Simulation summary

formula & system & functional & remark & Hf 4f7/2 core ionization energy (relative to the vacuum level of the surface with no adsorbate, calibrated using one experimental peak) [eV] \\
\hline
monoclinic HfO$_{2}$(001) after fluorination, with 7.6 F atoms/nm² in bridge sites & surface Hf atom (bonded to 4 O and 2 F, and to O of the adsorbate; 1.0 Å below the adsorbate-free surface's top heavy atom) beside intact adsorbed EtOH, coverage = 0.95/nm2 & PBEsol ΔSCF on r²SCAN+rVV10 geometries & its lab check passed, but had no case like this; one of several forms of this termination; the surface is metastable, as it has a lower form; its calibration, in a metal, may not carry over; less sure for a transition metal in a compound & 22.27 \\